Simulation summary

crystal, space group, system, theory, remark, result
V6B3C, C2/m, -, HSE06, -, DOS within ~0.4 eV of E_F 0.329 states/eV per atom
Y3AsTe2, P-3m1, "La substituting for Y (next to 3 As and 3 Te), 1 in 12", PBEsol, -, DOS within ~0.4 eV of E_F 0.481 states/eV per atom
SrScPt2In, No. 119, "Zr on the Sc site, substitution level 1/5", TM, -, DOS within ~0.4 eV of E_F 0.673 states/eV per atom
Hf2InN, P63/mmc, "W substituting for Hf, 1 in 16", HSE06, -, DOS within ~0.4 eV of E_F 0.294 states/eV per atom
Mg4RhCu3, P4/mmm, "Fe substituting for Rh, 1 in 4", r2SCAN, -, DOS within ~0.4 eV of E_F 0.368 states/eV per atom; spin polarisation of the electronic states near the Fermi level -6.26 %; total spin magnetic moment of the cell 3.08 μ_B; largest single-site spin moment (m_max) 2.880 μ_B
Y2Ir4NiGa3, C222, "Rh substituting for Ir (site 1 of 3), 1 in 12", PBEsol, -, DOS within ~0.4 eV of E_F 0.654 states/eV per atom
Pd2Ag7, No. 162, "Mg on the Ag site (next to 10 Ag and 2 Pd), substitution level 1/21", AM05, doubtful, DOS within ~0.4 eV of E_F 0.383 states/eV per atom
HfZr2AlN, Cmcm, -, PBEsol, -, DOS within ~0.4 eV of E_F 0.579 states/eV per atom; Voigt–Reuss–Hill shear modulus 95.31 GPa; Young's modulus (Voigt–Reuss–Hill average) 235.8 GPa; highest Γ-point phonon frequency of the simulation cell 539.2 cm-1; mixing enthalpy with respect to Cmcm Hf3AlN and Cmcm Zr3AlN 1.299 meV atom⁻¹; Poisson's ratio (Voigt–Reuss–Hill average) 0.237
Hf5Si4, No. 162, -, r2SCAN, -, DOS within ~0.4 eV of E_F 0.417 states/eV per atom
Ge2Si5C5, No. 156, -, vdW-DF-cx, -, DOS within ~0.4 eV of E_F 0.109 states/eV per atom
D022 MoNi3, -, "neutral Ni vacancy (site 1 of 2), 36-atom simulation cell", HSE06, -, DOS within ~0.4 eV of E_F 0.524 states/eV per atom
NbTi2Si3C6, P3m1, -, HSE06, -, DOS within ~0.4 eV of E_F 0.202 states/eV per atom